Simulation summary

Calculations on the reaction Al(CH3CH(CH2)CH3)2(dmap)* → Al(CH3CH(CH2)CH3)(dmap)* + CH3CH(CH2)CH3* on Al/Cu-terminated θ-CuAl2(101) (dmap: 1-dimethylamino-2-propoxide) with harmonic transition-state theory on rev-vdW-DF2 (remark: this method missed its lab check on barriers) yield a log10(k$_{f}$/s⁻¹) at 200 °C of 3.3, a log10(k$_{f}$/s⁻¹) at 300 °C of 4.9, a log10(k$_{f}$/s⁻¹) at 400 °C of 6.0, a log10 of the site-normalized backward rate constant in s⁻¹ at unit coverages, 300 °C of 0.6 and a log10 of the reactive sticking coefficient at 300 °C of -0.3. Calculations on the Co(CH$_{2}$CHCH$_{2}$)(CO)$_{3}$* + O* → Co(CH$_{2}$CHCH$_{2}$)(CO)$_{2}$* + CO$_{2}$* step on the (0001) surface of Co with harmonic transition-state theory on RPBE//rev-vdW-DF2 (remark: a ligand is bound by another atom than usual; the saddle is only one stage's, and another may be higher; DFT didn't follow the whole path) yield a log10 of the forward rate constant in site⁻¹ s⁻¹ at 200 °C and unit coverages of -2.7, a log10 of the forward rate constant in site⁻¹ s⁻¹ at 300 °C and unit coverages of 0.0 and a log10 of the forward rate constant in site⁻¹ s⁻¹ at 400 °C and unit coverages of 1.8. With harmonic transition-state theory on r2SCAN+rVV10//rev-vdW-DF2, we obtain for the dissociation of adsorbed Ir(chd) into adsorbed Ir and adsorbed chd on Ir(100) (chd: 1,3-cyclohexadiene) (remark: the same calculation in rev-vdW-DF2 missed its lab check on barriers; the barrier may be too low, as DFT didn't follow the whole path; the saddle is mainly another motion than the bond's breaking) a log10(k$_{f}$/s⁻¹) at 200 °C of 0.7, a log10(k$_{f}$/s⁻¹) at 300 °C of 2.7, a log10(k$_{f}$/s⁻¹) at 400 °C of 4.2 and a log10 of the site-normalized backward rate constant in s⁻¹ at unit coverages, 300 °C of 2.4. With harmonic transition-state theory on rev-vdW-DF2, we obtain for the reaction Ru(C2H5)Cp(CO)2* → Ru(C2H4)Cp(CO)2* + H* on Ru(0001) precovered with 5.0 O per nm² (in-plane cell area 1.59 nm²) (remark: this method missed its lab check on clean surfaces' barriers; may be too fast, as any rise to the separated fragments isn't counted) a log10(k$_{f}$/s⁻¹) at 200 °C of 4.1, a log10(k$_{f}$/s⁻¹) at 300 °C of 5.5 and a log10(k$_{f}$/s⁻¹) at 400 °C of 6.4. Calculations on the reaction CH2C(CH)N* → CH2CN* + CH* on Al/Cu-terminated η2-CuAl(001) (axes b < c < a) with harmonic transition-state theory on rev-vdW-DF2 (remark: this method missed its lab check on barriers; the surface itself rearranges) yield a log10(k$_{f}$/s⁻¹) at 200 °C of -0.6, a log10(k$_{f}$/s⁻¹) at 300 °C of 1.9 and a log10(k$_{f}$/s⁻¹) at 400 °C of 3.7. Calculations on decomposition of adsorbed CCCHCHCHCC to adsorbed CCHCHCHCC and adsorbed atomic carbon on the Rh(100) surface with harmonic transition-state theory on RPBE//rev-vdW-DF2 (remark: the barrier may be far too high, as the path may not begin at the reactant's lowest pose) yield a log10(k$_{f}$/s⁻¹) at 200 °C of 2.7, a log10(k$_{f}$/s⁻¹) at 300 °C of 4.7, a log10(k$_{f}$/s⁻¹) at 400 °C of 6.1 and a log10 of the site-normalized backward rate constant in s⁻¹ at unit coverages, 300 °C of -2.6. Calculations on the surface reaction Al(CH$_{3}$)(ads) + H(ads) → Al(ads) + CH$_{4}$(ads) on Al-terminated NiAl(100) with harmonic transition-state theory on rev-vdW-DF2 (remark: this method missed its lab check on barriers) yield a log10 of the forward rate constant in site⁻¹ s⁻¹ at 200 °C and unit coverages of -7.3, a log10 of the forward rate constant in site⁻¹ s⁻¹ at 300 °C and unit coverages of -3.8, a log10 of the forward rate constant in site⁻¹ s⁻¹ at 400 °C and unit coverages of -1.3 and a log10 of the site-normalized backward rate constant in s⁻¹ at unit coverages, 300 °C of -0.7. With harmonic transition-state theory on optB88-vdW//rev-vdW-DF2, we obtain for the reaction CO* → C* + O* on Si-terminated TaSi2(10-12) precovered with 5.9 O per nm² (in-plane cell area 1.53 nm²) (remark: the same calculation in rev-vdW-DF2 missed its lab check on clean surfaces' barriers; the surface itself rearranges; the barrier may be too high, as the path starts above the reactants' lowest state) a log10(k$_{f}$/s⁻¹) at 200 °C of -1.9, a log10(k$_{f}$/s⁻¹) at 300 °C of 0.5, a log10(k$_{f}$/s⁻¹) at 400 °C of 2.2 and a log10 of the site-normalized backward rate constant in s⁻¹ at unit coverages, 300 °C of -12.8. Calculations on the reaction Ti(CH3)Cl3* → TiCl3* + CH3* on Al-terminated Al3Ti(110) precovered with 5.7 C2H5 per nm² (1.4 nm² cell) with harmonic transition-state theory on r2SCAN+rVV10//rev-vdW-DF2 (remark: the same calculation in rev-vdW-DF2 missed its lab check on clean surfaces' barriers; an adsorbed state may be short-lived; the program warned about an electronic state; the layer rearranges into a higher form than its reference, and a lower one may exist; a lower path may have been missed; only an estimate, as no saddle converged; may be too fast, as any rise to the separated fragments isn't counted) yield a log10(k$_{f}$/s⁻¹) at 200 °C of -6.2, a log10(k$_{f}$/s⁻¹) at 300 °C of -3.0 and a log10(k$_{f}$/s⁻¹) at 400 °C of -0.7. With harmonic transition-state theory on rev-vdW-DF2, we obtain for the reaction CH3OH* → CH3* + OH* on Mo(321) precovered with 3.6 N(CH3)2 per nm² (1.11 nm² cell) (remark: this method missed its lab check on clean surfaces' barriers) a log10(k$_{f}$/s⁻¹) at 200 °C of 6.2, a log10(k$_{f}$/s⁻¹) at 300 °C of 7.4, a log10(k$_{f}$/s⁻¹) at 400 °C of 8.3, a log10 of the site-normalized backward rate constant in s⁻¹ at unit coverages, 300 °C of -12.5 and a log10(reaction probability per collision from the gas) at 300 °C, site blocking by the layer ignored of -6.7. Calculations on the reaction Al(C2H5)(acac)* → Al(acac)* + C2H5* on Al-terminated Ni2Al3(10-11) (acac: acetylacetonate) with harmonic transition-state theory on r2SCAN+rVV10//rev-vdW-DF2 (remark: the same calculation in rev-vdW-DF2 missed its lab check on barriers; the saddle has no imaginary mode on a rigid slab) yield a log10(k$_{f}$/s⁻¹) at 200 °C of 4.2, a log10(k$_{f}$/s⁻¹) at 300 °C of 5.5, a log10(k$_{f}$/s⁻¹) at 400 °C of 6.4 and a log10 of the site-normalized backward rate constant in s⁻¹ at unit coverages, 300 °C of 8.8. Calculations on the surface reaction CH$_{3}$CCH_ads → CH$_{3}$C_ads + CH_ads at the Co/Si-terminated (110) surface of CoSi$_{2}$ with harmonic transition-state theory on RPBE//rev-vdW-DF2 yield a log10(k$_{f}$/s⁻¹) at 200 °C of -5.5, a log10(k$_{f}$/s⁻¹) at 300 °C of -2.2, a log10(k$_{f}$/s⁻¹) at 400 °C of 0.1, a log10 of the site-normalized backward rate constant in s⁻¹ at unit coverages, 300 °C of -0.7 and a log10 of the reactive sticking coefficient at 300 °C of -5.9. Calculations on dissociation of adsorbed Hf(CH$_{3}$O) into Hf* and CH$_{3}$O* on Hf/N-terminated HfN(100) with harmonic transition-state theory on RPBE//rev-vdW-DF2 yield a log10(k$_{f}$/s⁻¹) at 200 °C of -1.1, a log10(k$_{f}$/s⁻¹) at 300 °C of 1.3, a log10(k$_{f}$/s⁻¹) at 400 °C of 2.9 and a log10 of the site-normalized backward rate constant in s⁻¹ at unit coverages, 300 °C of 5.4. Calculations on the reaction SiH3CH3* → CH3* + SiH3* on Ni-terminated δ-Ni2Si(100) (axes b < a < c) precovered with 5.7 Cl per nm² (in-plane cell area 1.05 nm²) with harmonic transition-state theory on r2SCAN+rVV10//rev-vdW-DF2 (remark: the same calculation in rev-vdW-DF2 missed its lab check on clean surfaces' barriers; the layer rearranges into a higher form than its reference, and a lower one may exist; the barrier may be too low, as DFT didn't follow the whole path) yield a log10(k$_{f}$/s⁻¹) at 200 °C of -3.5, a log10(k$_{f}$/s⁻¹) at 300 °C of -0.8, a log10(k$_{f}$/s⁻¹) at 400 °C of 1.1, a log10 of the site-normalized backward rate constant in s⁻¹ at unit coverages, 300 °C of 0.2 and a log10(reaction probability per collision from the gas) at 300 °C, site blocking by the layer ignored of -2.0. With harmonic transition-state theory on RPBE//rev-vdW-DF2, we obtain for the reaction cyclo[C(CH3)(NCH3)N(CH3)Si]* → SiN(C(CH3)(NCH3))(CH3)* on Ni(111) (remark: a bond is so stretched that an adsorbate may be little more than its pieces; the saddle has no imaginary mode on a rigid slab) a log10(k$_{f}$/s⁻¹) at 200 °C of 9.9, a log10(k$_{f}$/s⁻¹) at 300 °C of 10.3 and a log10(k$_{f}$/s⁻¹) at 400 °C of 10.6. With harmonic transition-state theory on rev-vdW-DF2, we obtain for the reaction CpH* → (Cp)* + H* on Mo/Si-terminated tetragonal MoSi2(110) (remark: this method missed its lab check on barriers; the barrier may be too low, as DFT didn't follow the whole path) a log10(k$_{f}$/s⁻¹) at 200 °C of 3.1, a log10(k$_{f}$/s⁻¹) at 300 °C of 5.0, a log10(k$_{f}$/s⁻¹) at 400 °C of 6.4, a log10 of the site-normalized backward rate constant in s⁻¹ at unit coverages, 300 °C of 6.7 and a log10 of the reactive sticking coefficient at 300 °C of 0.0.